Calculated properties

Crystal; Symmetry; Method; Remark; Mean electron mass [m_e]
In3AlSbAs3; R3m; r²SCAN; doubtful: the gap is so narrow that the bands may be inverted; 0.02